Calculated properties

compound & space group & theory & formation energy from the elements [eV per atom] \\
\hline
YPt2Ga2 & P4/nmm & r²SCAN & -1.0 \\
Ca2YZn & P4mm & r²SCAN & -0.1 \\
Y$_{4}$Co$_{16}$B$_{3}$C & No. 187 & r²SCAN & -0.2 \\
Rb3PuO4 & P2/c & r2SCAN+U & -2.3 \\
CsAuPaTe$_{3}$ & No. 63 & r2SCAN+rVV10 & -1.0 \\
Y$_{4}$AsTe$_{3}$ & No. 65 & r2SCAN+rVV10 & -1.7 \\
Ba2NiRhBi4 & Amm2 & r2SCAN+rVV10 & -0.6 \\
Pd$_{3}$Pt$_{2}$ & No. 139 & r²SCAN & 0.0 \\